First-principles data

Pb2CdO2Br2 [C2/m]; r2SCAN+rVV10; energy of formation: -1.27 eV per atom